First-principles data

Crystal  Symmetry  System  Method  Result  experiment
LiPd₂Mn  Fm3̄m  -  DFT (PBEsol)  average DOS within approximately ±0.4 eV of the Fermi level 0.329 states/eV per atom; spin polarization P close to the Fermi level -7.98 %; maximum local spin moment 3.784 Bohr magnetons  -
Sb4Se3Te3  Cm  -  HSE06@PBE  theoretical band gap 0.22 eV  Sb2Se1.5Te1.5 (alloy): optical gap = 0.09 eV (optical properties)
MgZnO2  P-4m2  Sn substituting for Zn, 1 in 8  r²SCAN+D3(BJ)  energy of substitution 2.21 eV  -
ZrHf₃N₄  Pm3̄m  C-for-N substitution (next to 6 Hf), sublattice concentration 1/16  MACE-MPA-0 (machine-learned potential)  energy of substitution 1.04 eV  -